At the rMS-RPBEl level, C7H8S (P21) (at 6 GPa) (remark: doubtful) shows an average electron effective mass of 1.73 m₀.
At the r2SCAN meta-GGA level, orthorhombic As1 In8 P7 (#42) shows an average electron effective mass of 0.07 m₀.
According to mBJ, monoclinic Cl2 O2 Pb2 Zn1 (#12) has an average electron effective mass of 0.53 m₀.
At the rVV10 level, C6H7FO3 (P1) (at 4 GPa) shows an average electron effective mass of 1.93 m₀.
At the rVV10 level, monoclinic H4 O2 S1 Se1 Si2 (#7) shows an average electron effective mass of 0.90 m₀.
At the DFT (PBEsol) level, hexagonal Mg2LaZnAs3 (magnesium lanthanum zinc arsenide) (#194) (on the lattice of Mg2LaZnP3) (remark: doubtful: the gap is so narrow that the bands may be inverted) shows an average electron effective mass of 0.38 m₀.
According to DFT (PBEsol), beta-iron disilicide has an average electron effective mass of 5.36 m₀.
At the DFT (PBEsol) level, monoclinic Cd3 S2 Se4 Zn3 (#6) shows an average electron effective mass of 0.09 m₀.
At the DFT (PBEsol) level, Al4SnSiS2 (I-4) shows an average electron effective mass of 0.33 m₀.
At the MGGAC level, monoclinic As4 S3 Se2 (#15) (-3.6% uniaxial strain along [100]) shows an average electron effective mass of 0.59 m₀.
According to SCAN, hexagonal MgMoN2 (magnesium molybdenum nitride) (#186) has an average electron effective mass of 0.56 m₀.
At the r2SCAN+D3(BJ) level, C2N2S3 (Pnma) (at 2 GPa) shows an average electron effective mass of 0.73 m₀.
At the r2SCAN meta-GGA level, tetragonal Rb3NbO4 (rubidium niobium oxide) (#121) (+3% biaxial strain in the (100) plane) shows an average electron effective mass of 0.59 m₀.
According to rSCAN, triclinic O6 Pd1 Pt1 Se2 (#2) (-1% uniaxial strain along [001]) has an average electron effective mass of 1.52 m₀.
According to DFT (PBEsol), monoclinic Cs2CaZn2S4 (cesium calcium zinc sulfide) (#12) (+2% uniaxial strain along [010], other dimensions held) has an average electron effective mass of 0.28 m₀.
At the r2SCAN meta-GGA level, triclinic HfZr3O8 (hafnium zirconium oxide) (#1) (+1.5% biaxial strain in the (001) plane) (remark: doubtful) shows an average electron effective mass of 1.87 m₀.